compound, case, theory, remark, "ΔBE (Si 2p, same atom, with defect minus without) [eV]"
SiO2 on the polar faces of 4H-SiC, Si atom (bonded to 3 O at 1.60 to 1.66 Å and 1 C at 2.03 Å; 1.2 Å from the defect's centre; 1.1 Å into the amorphous SiO2 from the interface at the C face (000-1) of 4H-SiC) at an O vacancy (charge 0; 0.7 Å into the amorphous SiO2 from the interface at the C face (000-1) of 4H-SiC) in a stack, HSE06 ΔSCF, atoms' shifts narrowly missed their lab check; one small model of the interface; the frozen core made Si's shifts 12% too large in test molecules, -0.29